Calculated properties

## monoclinic In3AlN2SbP [Cm]
optB88-vdW results
remark: doubtful: it includes the strain energy of another functional's geometry
mixing enthalpy with respect to Cm In3AlN2P2 and Cm In3AlN2Sb2: 31.95 meV per atom